DFT results

We ran PBE+D3(BJ) on a two-dimensional crystal of PtTe [R-3m, No. 166] (1 layer thick) and found that its enthalpy of formation is -0.10 eV per atom.
We ran r2SCAN on AlAsGa3InP4 [Cm, No. 8] and found that its enthalpy of formation is -0.51 eV per atom.